Computed values

Compound & Space group & Case & Functional & Calculated energy gap [eV] \\
\hline
ZnCuBa4 & P4/mmm, tetragonal & on the lattice of Ba4AgZn & hybrid DFT (HSE06) & 0.00 \\
YKSSe & R3m, rhombohedral & - & TASK & 3.40 \\